Relaxed structures from a DFT study of interstitial H near the interface of amorphous HfO2 on monolayer WSe2

They can include metastable forms and reference structures, such as a clean host or a free molecule. Learned potentials proposed many of the starting structures, and made any amorphous part.

A periodic cell (H9Hf50O104Se32W16, charge -1), relaxed in r2SCAN+rVV10:
211
Lattice="13.1978 0 0 0 11.4296 0 0 0 20.1295" pbc="T T T"
Se 1.932 0.584 1.644
Se 5.226 0.619 1.633
Se 8.559 0.598 1.567
Se 11.863 0.598 1.61
Se 3.564 3.43 1.625
Se 10.226 3.445 1.574
Se 0.296 3.45 1.605
Se 6.892 3.45 1.559
Se 1.931 6.325 1.631
Se 5.199 6.327 1.598
Se 8.553 6.341 1.562
Se 11.864 6.315 1.595
Se 0.295 9.169 1.621
Se 6.878 9.176 1.622
Se 10.218 9.177 1.592
Se 3.563 9.207 1.652
W 8.563 2.508 3.23
W 6.899 5.366 3.211
W 10.205 5.359 3.232
W 8.552 8.24 3.245
W 1.925 2.492 3.298
W 5.25 2.532 3.274
W 11.843 2.503 3.274
W 3.568 5.345 3.272
W 0.279 5.354 3.278
W 1.936 8.227 3.306
W 5.224 8.238 3.277
W 11.846 8.209 3.282
W 0.288 11.066 3.307
W 3.587 11.088 3.321
W 6.917 11.091 3.254
W 10.197 11.081 3.256
Se 8.558 0.619 4.921
Se 3.576 3.449 4.945
Se 6.944 3.48 4.877
Se 10.183 3.47 4.913
Se 1.919 6.303 4.94
Se 5.247 6.302 4.873
Se 8.544 6.313 4.877
Se 11.822 6.301 4.943
Se 6.901 9.182 4.928
Se 10.19 9.178 4.935
Se 1.931 0.596 4.982
Se 5.289 0.636 4.957
Se 11.827 0.604 4.952
Se 0.27 3.462 4.953
Se 0.278 9.161 4.972
Se 3.595 9.171 4.977
H 5.818 6.702 7.051
H 2.83 5.723 7.197
O 5.44 3.456 7.269
H 8.518 7.034 7.316
H 0.404 0.382 7.552
O 3.552 6.114 7.708
O 0.158 10.885 7.72
O 0.985 2.103 7.776
O 11.018 2.531 7.82
O 6.152 6.34 7.886
O 8.435 7.726 7.988
Hf 5.99 1.752 8.092
O 2.855 9.416 8.193
O 4.056 0.988 8.284
O 8 1.386 8.45
O 13.145 5.062 8.49
O 1.084 7.696 8.544
Hf 12.73 3.185 8.623
Hf 5.026 4.736 8.732
O 11.977 8.661 8.9
O 6.063 11.165 8.935
O 10.722 6.41 9.021
Hf 2.433 1.916 9.095
O 3.205 3.824 9.148
Hf 3.03 7.551 9.126
Hf 0.691 9.676 9.119
Hf 9.963 2.044 9.35
Hf 10.049 8.277 9.296
O 5.044 8.553 9.328
Hf 4.109 10.506 9.29
Hf 6.867 7.5 9.473
O 8.812 3.772 9.596
Hf 12.777 6.716 9.557
O 5.851 2.931 9.7
O 9.907 11.242 9.701
O 8.15 9.218 9.834
O 2.128 11.422 9.802
Hf 7.845 11.247 9.871
O 0.882 2.947 10.239
O 6.535 5.503 10.174
O 4.122 6.075 10.22
O 11.801 1.361 10.255
O 11.338 3.664 10.328
Hf 9.961 5.207 10.597
O 1.678 6.268 10.606
O 2.298 9.062 10.62
O 8.833 7.05 10.715
O 13.09 10.599 10.929
Hf 7.343 3.347 11.019
Hf 2.399 4.391 11.006
O 8.419 1.473 11.082
O 3.218 2.125 11.125
O 13.167 8.05 11.184
O 10.531 9.004 11.198
Hf 11.195 11.131 11.332
O 11.615 6.096 11.388
O 4.31 10.787 11.355
O 6.426 7.867 11.567
O 7.096 10.52 11.672
Hf 12.675 2.669 11.81
Hf 1.736 11.02 11.84
Hf 5.273 6.093 11.907
O 8.897 4.362 12.115
Hf 1.764 7.765 12.14
Hf 8.482 8.76 12.06
O 6.314 1.926 12.28
Hf 4.415 1.307 12.444
O 0.914 4.259 12.385
O 3.796 4.707 12.39
O 6.375 4.464 12.504
O 3.858 7.832 12.451
Hf 5.316 9.392 12.605
O 0.789 1.262 12.658
O 11.278 1.272 12.717
Hf 11.739 7.685 12.651
O 9.404 10.688 12.854
Hf 7.667 0.545 13.114
O 1.398 9.516 13.162
O 11.82 3.732 13.341
O 2.978 0.181 13.37
O 9.786 8.071 13.48
O 0.472 7.125 13.603
O 5.644 11.307 13.619
O 7.184 8.954 13.692
O 11.942 9.552 13.671
O 8.575 2.28 13.79
Hf 7.871 4.271 13.934
O 3.707 2.505 13.988
Hf 0.078 5.072 14.136
O 11.483 6.215 14.14
O 5.259 6.337 14.066
O 8.02 6.272 14.054
Hf 10.556 2.429 14.24
Hf 4.283 4.391 14.441
Hf 1.897 1.544 14.477
O 2.687 5.643 14.582
O 4.834 9.019 14.623
O 0.72 3.143 14.835
Hf 10.249 10.057 14.771
O 6.248 3.93 15.062
O 9.635 4.285 15.12
Hf 9.789 6.511 15.141
Hf 6.683 7.582 15.125
Hf 0.354 9.398 15.079
O 7.758 11.371 15.088
O 10.287 0.669 15.266
Hf 3.535 7.325 15.265
O 1.22 11.257 15.447
Hf 5.693 10.725 15.576
O 2.121 8.65 15.777
O 10.149 8.372 15.92
O 11.528 2.63 16.087
O 11.933 10.295 16.052
O 0.005 5.196 16.151
O 7.96 6.716 16.414
O 5.223 7.119 16.419
O 6.036 1.203 16.539
O 2.303 2.086 16.485
O 4.214 3.986 16.518
O 6.758 9.353 16.577
O 12.975 8.001 16.756
O 4.036 11.049 16.816
Hf 8.318 0.827 16.9
O 8.143 2.913 16.851
Hf 0.263 3.229 16.902
Hf 6.192 3.394 17.045
Hf 11.411 0.59 17.137
O 10.314 5.86 17.05
O 2.981 6.612 17.081
Hf 10.131 3.766 17.24
O 9.605 10.646 17.154
Hf 1.964 0.152 17.411
O 0.095 1.199 17.6
Hf 1.713 8.036 17.829
Hf 10.765 8.928 17.795
Hf 12.412 6.153 17.881
O 9.982 1.722 17.966
Hf 3.228 3.127 18.099
O 6.404 5.133 18.068
O 11.934 4.12 18.165
Hf 8.11 6.421 18.323
Hf 4.755 6.516 18.251
O 1.375 9.971 18.322
O 7.241 0.157 18.423
Hf 5.097 0.505 18.385
O 1.432 3.776 18.383
O 8.901 8.274 18.468
O 5.238 2.579 18.646
Hf 7.201 9.507 18.704
O 11.712 10.57 18.712
O 3.116 1.137 18.791
O 9.032 4.602 18.905
O 0.846 6.636 18.871
O 6.48 7.524 18.938
O 11.375 7.48 18.925
O 3.635 8.143 18.922
H 12.651 10.432 18.937
O 3.635 4.994 19.144
H 2.712 5.31 19.227
H 4.153 8.966 19.157
O 5.315 10.136 19.211
H 8.538 3.988 19.464
H 8.418 10.123 20.029

A periodic cell (H9Hf50O104Se32W16, charge -1), relaxed in r2SCAN+rVV10:
211
Lattice="13.1978 0 0 0 11.4296 0 0 0 20.1295" pbc="T T T"
Se 1.856 0.572 1.634
Se 5.157 0.608 1.623
Se 8.497 0.573 1.565
Se 11.789 0.583 1.61
Se 0.223 3.432 1.596
Se 3.49 3.414 1.629
Se 6.807 3.44 1.568
Se 10.153 3.435 1.554
Se 1.858 6.301 1.615
Se 5.131 6.293 1.601
Se 8.429 6.29 1.572
Se 11.772 6.294 1.563
Se 0.224 9.156 1.601
Se 3.485 9.191 1.632
Se 6.836 9.177 1.595
Se 10.137 9.153 1.583
W 8.493 2.487 3.209
W 6.808 5.34 3.249
W 10.111 5.346 3.214
W 5.159 8.224 3.24
W 8.478 8.198 3.239
W 1.85 2.475 3.296
W 5.173 2.506 3.276
W 11.768 2.489 3.266
W 0.2 5.34 3.261
W 3.49 5.331 3.271
W 1.861 8.206 3.286
W 11.771 8.189 3.252
W 0.216 11.048 3.297
W 3.515 11.07 3.303
W 6.843 11.081 3.251
W 10.131 11.059 3.258
Se 8.489 0.603 4.911
Se 11.759 0.588 4.947
Se 3.502 3.433 4.949
Se 6.877 3.436 4.879
Se 0.193 3.451 4.944
Se 10.105 3.454 4.898
Se 1.836 6.289 4.933
Se 5.157 6.307 4.879
Se 8.468 6.288 4.894
Se 11.739 6.286 4.918
Se 3.527 9.149 4.948
Se 10.12 9.147 4.919
Se 6.828 9.161 4.904
Se 1.861 0.574 4.97
Se 5.211 0.606 4.95
Se 0.202 9.136 4.952
H 5.824 6.751 7.063
H 2.839 5.696 7.232
O 5.465 3.462 7.274
H 8.554 7.036 7.339
H 0.446 0.362 7.54
O 3.573 6.111 7.705
O 0.203 10.862 7.695
O 1.016 2.085 7.755
O 11.008 2.578 7.785
O 6.17 6.374 7.885
O 8.478 7.728 8.012
Hf 6.015 1.767 8.113
O 2.903 9.405 8.184
O 4.089 0.986 8.28
O 8.023 1.404 8.451
O 13.165 5.039 8.5
O 1.116 7.689 8.536
Hf 12.749 3.151 8.598
Hf 5.059 4.753 8.728
O 12.011 8.66 8.909
O 6.094 11.175 8.952
Hf 2.462 1.914 9.083
O 3.248 3.819 9.127
O 10.761 6.402 9.052
Hf 3.06 7.547 9.13
Hf 0.726 9.667 9.111
Hf 9.99 2.075 9.33
Hf 10.092 8.267 9.328
Hf 4.134 10.507 9.293
O 5.082 8.552 9.354
Hf 6.905 7.516 9.489
O 8.839 3.799 9.615
Hf 12.822 6.698 9.564
O 5.882 2.948 9.716
O 9.936 11.285 9.676
O 2.163 11.419 9.794
O 8.199 9.232 9.856
Hf 7.873 11.263 9.881
O 11.913 1.371 10.104
O 0.934 2.97 10.209
O 6.566 5.531 10.166
O 4.139 6.052 10.231
O 11.356 3.651 10.324
Hf 10.004 5.208 10.639
O 1.706 6.261 10.591
O 2.337 9.051 10.606
O 8.892 7.06 10.756
O 13.135 10.595 10.914
Hf 7.379 3.363 11.034
Hf 2.458 4.393 10.99
O 8.422 1.484 11.084
O 3.249 2.131 11.113
O 0.005 8.046 11.188
O 10.579 9.034 11.22
Hf 11.256 11.181 11.247
O 11.674 6.076 11.41
O 4.322 10.79 11.359
O 6.477 7.872 11.588
O 7.118 10.531 11.683
Hf 12.737 2.694 11.762
Hf 1.78 11.008 11.845
Hf 5.311 6.098 11.913
Hf 1.802 7.759 12.138
Hf 8.532 8.797 12.085
O 8.953 4.34 12.156
O 6.346 1.966 12.332
Hf 4.438 1.332 12.448
O 0.978 4.247 12.377
O 3.863 4.677 12.385
O 3.907 7.82 12.444
O 11.251 1.365 12.528
O 6.457 4.509 12.506
O 0.796 1.248 12.644
Hf 5.354 9.398 12.596
Hf 11.784 7.675 12.67
O 9.42 10.684 12.884
Hf 7.694 0.553 13.138
O 1.472 9.499 13.156
O 11.872 3.749 13.305
O 3.004 0.2 13.372
O 9.824 8.09 13.525
O 0.51 7.103 13.58
O 5.645 11.321 13.598
O 7.239 8.967 13.721
O 12.046 9.491 13.736
O 8.652 2.259 13.821
O 3.721 2.504 14.006
Hf 7.905 4.228 13.973
Hf 0.117 5.071 14.125
O 8.044 6.232 14.146
O 5.293 6.325 14.078
Hf 10.635 2.43 14.183
O 11.507 6.222 14.17
Hf 4.277 4.396 14.446
Hf 1.897 1.539 14.484
O 2.695 5.664 14.539
O 4.88 9.034 14.601
O 0.72 3.129 14.831
Hf 10.35 9.996 14.762
O 10.727 0.581 14.988
O 7.681 0.066 15.122
O 6.239 3.892 15.051
Hf 6.725 7.569 15.124
Hf 0.431 9.332 15.137
O 9.671 4.293 15.156
Hf 9.812 6.518 15.205
Hf 3.585 7.341 15.24
O 1.224 11.27 15.449
Hf 5.621 10.793 15.553
O 2.297 8.745 15.78
O 10.27 8.343 15.992
O 11.526 2.635 16.078
O 0.013 5.162 16.132
O 12.031 10.165 16.218
O 5.26 7.163 16.426
O 2.313 2.098 16.489
O 4.218 4.029 16.542
O 8.034 6.947 16.496
O 0.073 7.81 16.557
O 6.655 9.428 16.61
O 6.034 1.169 16.679
O 8.098 2.874 16.799
O 9.609 10.736 16.817
O 4.006 11.109 16.804
Hf 0.249 3.24 16.913
Hf 11.44 0.615 16.983
Hf 8.229 0.813 17.004
O 3.021 6.564 17.027
Hf 6.177 3.404 17.054
O 10.258 5.872 17.142
Hf 10.117 3.755 17.247
Hf 1.923 0.14 17.412
O 0.087 1.193 17.591
Hf 12.427 6.224 17.793
Hf 1.771 7.979 17.805
O 9.954 1.68 17.871
Hf 10.588 9.096 17.864
Hf 3.201 3.125 18.104
O 11.925 4.153 18.13
O 6.455 5.112 18.058
Hf 4.775 6.424 18.211
O 1.422 9.919 18.284
Hf 5.029 0.526 18.439
O 1.406 3.735 18.421
Hf 8.233 6.431 18.434
O 7.283 0.038 18.588
O 8.799 8.576 18.63
Hf 6.934 9.405 18.586
O 5.212 2.594 18.674
O 11.609 7.766 18.747
O 3.084 1.135 18.81
O 0.859 6.574 18.827
O 11.437 10.783 18.761
O 8.912 4.417 18.852
O 6.454 7.464 18.968
O 3.649 8.013 18.96
H 12.321 10.633 19.127
H 8.269 3.804 19.224
O 3.602 4.978 19.154
H 2.685 5.315 19.236
H 4.104 8.864 19.201
O 5.155 10.121 19.208
H 9.649 6.563 19.643

A periodic cell (H9Hf50O104Se32W16, charge -1), relaxed in r2SCAN+rVV10:
211
Lattice="13.1978 0 0 0 11.4296 0 0 0 20.1295" pbc="T T T"
Se 6.932 3.447 1.548
Se 8.598 6.328 1.55
Se 1.979 0.584 1.633
Se 5.272 0.622 1.619
Se 8.616 0.597 1.553
Se 11.916 0.598 1.596
Se 0.347 3.446 1.588
Se 3.613 3.427 1.615
Se 10.282 3.444 1.557
Se 1.978 6.324 1.605
Se 5.244 6.311 1.577
Se 11.908 6.314 1.563
Se 0.349 9.174 1.599
Se 3.607 9.209 1.627
Se 6.959 9.19 1.586
Se 10.277 9.177 1.581
W 8.614 2.507 3.207
W 6.946 5.363 3.2
W 10.252 5.357 3.214
W 5.283 8.238 3.226
W 8.611 8.229 3.228
W 6.966 11.1 3.239
W 10.254 11.083 3.245
W 1.974 2.491 3.288
W 5.296 2.528 3.265
W 11.895 2.501 3.26
W 3.614 5.345 3.254
W 0.326 5.355 3.252
W 1.987 8.225 3.283
W 11.901 8.207 3.255
W 0.338 11.065 3.295
W 3.638 11.085 3.304
Se 5.335 0.629 4.943
Se 8.61 0.621 4.904
Se 11.88 0.604 4.942
Se 0.32 3.467 4.938
Se 3.625 3.453 4.936
Se 6.993 3.476 4.865
Se 10.231 3.469 4.895
Se 1.965 6.304 4.919
Se 5.293 6.314 4.85
Se 8.593 6.309 4.867
Se 11.872 6.302 4.919
Se 3.658 9.161 4.945
Se 6.952 9.177 4.89
Se 10.246 9.172 4.915
Se 1.983 0.592 4.971
Se 0.332 9.155 4.953
H 5.816 6.741 7.066
H 2.835 5.672 7.229
O 5.49 3.455 7.273
H 8.535 7.034 7.357
H 0.421 0.354 7.547
O 3.57 6.099 7.69
O 0.175 10.854 7.699
O 0.991 2.08 7.76
O 10.999 2.538 7.807
O 6.159 6.365 7.889
O 8.452 7.734 8.02
Hf 6.004 1.756 8.127
O 2.885 9.395 8.17
O 4.07 0.979 8.276
O 8.008 1.379 8.467
O 13.135 5.033 8.492
O 1.083 7.682 8.53
Hf 12.728 3.149 8.615
Hf 5.048 4.744 8.729
O 11.977 8.653 8.915
O 6.071 11.165 8.969
Hf 2.442 1.905 9.084
O 3.229 3.811 9.124
O 10.727 6.398 9.053
Hf 3.032 7.541 9.112
Hf 0.687 9.657 9.119
Hf 10.06 8.265 9.347
O 5.057 8.547 9.348
Hf 4.109 10.496 9.291
Hf 9.973 2.047 9.355
Hf 6.876 7.514 9.499
O 8.819 3.773 9.623
Hf 12.789 6.692 9.564
O 5.864 2.945 9.721
O 9.915 11.248 9.713
O 2.137 11.408 9.789
O 8.168 9.219 9.877
Hf 7.851 11.246 9.905
O 11.858 1.355 10.176
O 0.903 2.949 10.219
O 6.54 5.531 10.17
O 4.114 6.057 10.218
O 11.338 3.648 10.329
Hf 9.974 5.201 10.637
O 1.672 6.247 10.583
O 2.31 9.036 10.591
O 8.865 7.051 10.774
O 13.102 10.586 10.921
Hf 7.364 3.33 11.048
Hf 2.418 4.38 10.989
O 8.424 1.468 11.1
O 3.225 2.116 11.111
O 13.172 8.037 11.18
O 10.546 9.006 11.243
Hf 11.218 11.151 11.312
O 11.639 6.072 11.416
O 4.296 10.778 11.36
O 6.44 7.87 11.598
O 7.087 10.518 11.701
Hf 12.695 2.682 11.787
Hf 1.749 11.013 11.838
Hf 5.279 6.088 11.901
Hf 1.77 7.748 12.125
Hf 8.499 8.782 12.118
O 8.922 4.341 12.154
O 6.317 1.917 12.3
O 0.94 4.239 12.378
O 3.818 4.685 12.377
Hf 4.412 1.314 12.45
O 6.409 4.479 12.495
O 3.868 7.824 12.45
O 0.77 1.245 12.643
O 11.235 1.339 12.605
Hf 5.319 9.397 12.604
Hf 11.748 7.679 12.674
O 9.388 10.679 12.887
O 1.443 9.493 13.138
Hf 7.67 0.539 13.159
O 11.831 3.749 13.322
O 2.973 0.193 13.366
O 0.471 7.109 13.575
O 9.806 8.124 13.584
O 5.619 11.303 13.632
O 7.193 8.972 13.74
O 11.995 9.513 13.68
O 8.563 2.289 13.817
O 3.694 2.509 13.986
Hf 7.865 4.283 13.963
Hf 0.079 5.071 14.127
O 5.256 6.323 14.054
O 8.03 6.295 14.061
Hf 10.556 2.443 14.2
O 11.464 6.24 14.195
Hf 4.233 4.398 14.443
Hf 1.877 1.546 14.478
O 2.648 5.667 14.526
O 4.857 9.005 14.623
O 0.702 3.139 14.842
Hf 10.313 9.997 14.829
O 6.204 3.926 15.05
O 7.676 0.023 15.143
O 10.476 0.633 15.078
Hf 6.644 7.547 15.103
Hf 0.388 9.36 15.082
O 9.616 4.304 15.151
Hf 9.77 6.555 15.213
Hf 3.508 7.348 15.236
O 1.226 11.268 15.42
Hf 5.658 10.724 15.585
O 2.236 8.762 15.784
O 11.485 2.644 16.079
O 13.175 5.179 16.126
O 10.075 8.377 16.121
O 12.011 10.264 16.059
O 7.873 6.67 16.433
O 5.174 7.115 16.405
O 2.309 2.063 16.479
O 4.144 3.993 16.515
O 13.18 7.854 16.541
O 5.962 1.196 16.587
O 6.719 9.356 16.663
O 4.015 11.021 16.826
O 8.061 2.917 16.867
Hf 0.199 3.261 16.918
O 9.576 10.715 16.888
Hf 11.405 0.588 17.02
Hf 8.221 0.842 16.988
Hf 6.094 3.327 17.011
O 2.908 6.581 17.021
O 10.211 5.855 17.13
Hf 10.102 3.759 17.241
Hf 1.895 0.127 17.386
O 0.064 1.197 17.55
Hf 12.337 6.291 17.752
Hf 1.674 8.019 17.796
O 9.933 1.689 17.907
Hf 3.161 3.082 18.099
O 11.895 4.178 18.126
O 6.26 5.046 18.086
Hf 10.264 9.105 18.107
Hf 4.629 6.453 18.208
Hf 7.93 6.243 18.323
O 1.289 9.948 18.285
Hf 5.011 0.471 18.419
O 1.368 3.699 18.43
O 7.148 0.128 18.497
O 5.155 2.544 18.658
O 8.679 8.03 18.713
Hf 7.064 9.419 18.689
O 11.535 10.697 18.718
O 3.042 1.091 18.803
O 0.755 6.625 18.823
O 11.444 7.742 18.771
O 8.948 4.495 18.936
O 6.308 7.448 18.922
O 3.553 8.079 18.936
H 12.455 10.421 18.878
O 3.521 4.96 19.15
H 2.59 5.256 19.219
H 4.088 8.89 19.164
O 5.231 10.084 19.25
H 8.883 10.155 19.249
H 8.47 3.832 19.452

A periodic cell (H9Hf50O104Se32W16, charge -1), relaxed in r2SCAN+rVV10:
211
Lattice="13.1978 0 0 0 11.4296 0 0 0 20.1295" pbc="T T T"
Se 5.315 0.674 1.384
Se 10.324 3.461 1.546
Se 5.285 6.371 1.54
Se 8.645 6.356 1.485
Se 8.633 0.604 1.579
Se 11.967 0.638 1.575
Se 3.677 3.441 1.631
Se 0.403 3.465 1.583
Se 6.952 3.472 1.551
Se 2.029 6.34 1.6
Se 11.967 6.315 1.571
Se 0.391 9.191 1.586
Se 10.342 9.212 1.564
Se 3.632 9.291 1.648
Se 7.017 9.278 1.572
Se 2.047 0.588 1.659
W 5.341 2.376 3.247
W 8.658 2.538 3.192
W 3.687 5.412 3.238
W 6.986 5.448 3.163
W 10.28 5.382 3.192
W 8.695 8.234 3.192
W 11.948 8.226 3.239
W 5.329 8.283 3.195
W 10.338 11.092 3.234
W 6.827 11.241 3.228
W 2.013 2.514 3.282
W 11.942 2.529 3.253
W 0.387 5.366 3.254
W 1.999 8.239 3.27
W 0.346 11.069 3.285
W 3.858 11.218 3.281
Se 7.006 3.51 4.817
Se 5.354 6.384 4.832
Se 7.011 9.246 4.832
Se 2.062 0.59 4.93
Se 8.632 0.629 4.862
Se 11.923 0.639 4.946
Se 0.371 3.482 4.939
Se 3.698 3.474 4.889
Se 10.264 3.496 4.879
Se 2.026 6.327 4.913
Se 8.631 6.342 4.853
Se 11.91 6.316 4.901
Se 0.369 9.169 4.944
Se 3.706 9.233 4.902
Se 10.292 9.189 4.897
Se 5.423 0.698 5.154
H 2.961 5.848 7.003
H 5.887 6.649 7.03
O 5.448 3.472 7.277
H 8.483 7.111 7.281
H 0.386 0.371 7.489
O 3.549 6.112 7.728
O 0.137 10.886 7.707
O 0.956 2.107 7.78
O 10.974 2.549 7.828
O 6.164 6.32 7.902
Hf 5.979 1.719 8.007
O 8.405 7.761 7.996
O 2.831 9.405 8.193
O 4.041 0.988 8.293
O 7.983 1.375 8.46
O 13.099 5.058 8.536
Hf 12.697 3.173 8.621
O 1.045 7.696 8.554
Hf 5.012 4.716 8.73
O 11.943 8.678 8.921
O 6.039 11.158 8.941
O 10.687 6.423 9.046
Hf 2.414 1.916 9.078
Hf 2.999 7.542 9.105
Hf 0.671 9.685 9.097
O 3.19 3.811 9.173
Hf 9.925 2.042 9.344
Hf 10.016 8.29 9.303
O 5.019 8.547 9.346
Hf 4.09 10.502 9.277
Hf 6.84 7.499 9.473
O 8.774 3.768 9.613
Hf 12.739 6.723 9.569
O 5.83 2.91 9.691
O 9.876 11.237 9.716
O 2.102 11.412 9.774
O 8.115 9.222 9.867
Hf 7.806 11.254 9.881
O 11.792 1.359 10.223
O 0.858 2.955 10.245
O 6.488 5.503 10.197
O 4.064 6.07 10.232
O 11.295 3.658 10.351
Hf 9.918 5.206 10.605
O 1.626 6.275 10.62
O 2.261 9.061 10.627
O 8.785 7.048 10.726
O 13.076 10.604 10.922
Hf 7.285 3.336 11.005
Hf 2.357 4.407 10.995
O 8.366 1.464 11.099
O 3.161 2.066 11.13
O 13.108 8.047 11.216
O 10.487 8.998 11.223
Hf 11.184 11.136 11.314
O 11.568 6.083 11.417
O 4.279 10.776 11.358
O 6.382 7.86 11.595
O 7.048 10.515 11.698
Hf 12.64 2.692 11.794
Hf 1.722 11.057 11.805
Hf 5.229 6.083 11.898
O 8.863 4.362 12.135
Hf 1.712 7.773 12.129
Hf 8.441 8.768 12.064
O 6.289 1.935 12.326
Hf 4.393 1.294 12.432
O 0.874 4.281 12.393
O 3.765 4.676 12.387
O 6.344 4.471 12.518
O 3.808 7.819 12.495
Hf 5.272 9.383 12.616
O 0.753 1.274 12.665
O 11.238 1.288 12.673
Hf 11.677 7.671 12.669
O 9.355 10.669 12.885
Hf 7.635 0.528 13.139
O 1.37 9.55 13.145
O 2.952 0.179 13.368
O 11.803 3.73 13.363
O 9.712 8.04 13.509
O 0.434 7.16 13.642
O 5.602 11.306 13.646
O 7.142 8.94 13.722
O 11.897 9.546 13.666
O 8.571 2.245 13.801
Hf 7.843 4.206 13.925
O 3.687 2.484 13.994
O 5.224 6.304 14.085
Hf 10.544 2.41 14.23
Hf 0.046 5.08 14.154
O 7.959 6.199 14.196
O 11.437 6.208 14.175
Hf 4.265 4.365 14.427
Hf 1.873 1.55 14.461
O 2.647 5.6 14.583
O 4.793 9.008 14.647
Hf 10.213 10.024 14.776
O 0.704 3.168 14.852
O 6.217 3.805 15.042
Hf 0.383 9.416 14.993
O 9.608 4.246 15.15
Hf 6.64 7.561 15.124
O 7.72 11.361 15.133
O 10.355 0.625 15.199
Hf 9.748 6.469 15.196
Hf 3.497 7.285 15.248
O 1.227 11.251 15.426
Hf 5.61 10.742 15.593
O 2.047 8.574 15.775
O 10.211 8.317 15.936
O 11.501 2.598 16.099
O 11.993 10.265 16.05
O 13.105 5.203 16.19
O 5.183 7.116 16.423
O 2.284 2.087 16.476
O 4.221 4.006 16.535
O 7.979 6.99 16.515
O 6.652 9.367 16.639
O 6.066 1.109 16.692
O 8.126 2.789 16.844
O 3.993 11.08 16.818
Hf 0.241 3.213 16.899
O 12.878 7.997 16.872
Hf 8.305 0.699 16.996
Hf 6.189 3.324 17.029
O 9.684 10.56 17.039
Hf 11.422 0.59 17.075
O 2.943 6.558 17.066
O 10.11 5.782 17.153
Hf 10.066 3.672 17.265
Hf 1.958 0.135 17.401
O 0.092 1.19 17.581
Hf 11.089 8.932 17.653
Hf 1.686 7.972 17.844
O 9.961 1.626 17.969
O 6.482 5.102 17.963
Hf 12.363 6.057 17.979
Hf 3.197 3.127 18.091
O 11.871 4.054 18.19
Hf 4.723 6.427 18.224
Hf 8.141 6.31 18.331
O 1.431 9.922 18.285
O 1.404 3.803 18.353
Hf 5.059 0.523 18.497
O 5.208 2.595 18.639
Hf 6.937 9.391 18.635
O 7.311 11.418 18.58
O 11.689 10.622 18.71
O 3.095 1.14 18.785
O 8.895 8.394 18.777
O 8.957 4.46 18.933
O 0.793 6.593 18.899
O 6.457 7.422 18.905
O 11.255 7.436 18.883
O 3.574 8.001 18.951
O 5.169 10.044 19.126
O 3.635 4.943 19.159
H 4.021 8.836 19.238
H 12.543 10.621 19.168
H 2.739 5.269 19.371
H 8.481 3.893 19.559
H 9.359 8.365 19.636
